Calculated properties

* Ca$_{2}$NBr (R$\bar{3}$m, No. 166), biaxial ε$_{∥}$ = +0.75%, (0001) plane: DFT (LDA) volume 19.5 Å³ per atom
* Ni$_{6}$GaAl (P4/mmm, No. 123), 1.5 GPa: DFT (PBEsol) (remark: doubtful: the average over energy may be far from the value at the Fermi level itself, and can even change the other way) density of states within about 0.2 eV of the Fermi level 0.904 states/eV per atom
* Mn3Fe4Co (C2/m), +1% uniaxial strain along [100]: MEAM (force field) volume 11.8 Å³ per atom
* KTaO$_{3}$ (Pm$\bar{3}$m, No. 221): DFT (LDA) mean electron effective mass 0.39 electron masses [measured: electron mass = 0.8 m_e (perovskite, density-of-states, Seebeck coefficient)]